Calculated properties

Task: estimate the PBEsol result for Pt-site Al in monoclinic CoPt4 [C2/m, #12] (1 of 24 replaced).
Answer: substitution energy -2.34 eV

Q: What does r2SCAN give for Fe-site Mn in hexagonal Ta3FeS6 [P6322, #182] (1 of 4 replaced) (remark: doubtful)?
A: The substitution energy is -1.99 eV.

Task: estimate the PET-OMat-S (machine-learned potential) result for Ta-site Sb in tetragonal Ta4N5 [I4/m, #87] (1 of 16 replaced).
Answer: substitution energy 5.95 eV

Q: What does LDA give for Ga-site In (next to 2 As and 2 Bi) in monoclinic Ga4As3Bi [C2, #5] (1 of 24 replaced) (remark: doubtful: it includes the strain energy of another functional's geometry)?
A: The substitution energy is 0.46 eV.

Q: What does r2SCAN give for Zr-site Nb in cubic ordered Hf0.5Zr0.5Al2 [F-43m, #216] (1 of 4 replaced)?
A: The substitution energy is 0.78 eV.

Task: estimate the r2SCAN+D3(BJ)-ATM+SOC result for Cd-site Cu in tetragonal BeCdGe2P4 [I-4, #82] (1 of 5 replaced).
Answer: substitution energy 0.41 eV

Q: What does SOGGA give for Te-site P (site 2 of 2) in tetragonal ordered CdSe0.2Te0.8 [I-4m2, #119] (1 of 12 replaced) (remark: doubtful: it includes the strain energy of another functional's geometry)?
A: The substitution energy is 1.55 eV.

Q: What does r2SCAN+D3(BJ) give for Ge-site Si in tetragonal Ru4Zn2GaGe [P4/mmm, #123] (1 of 4 replaced) (remark: doubtful: it includes the strain energy of another functional's geometry)?
A: The substitution energy is -0.87 eV.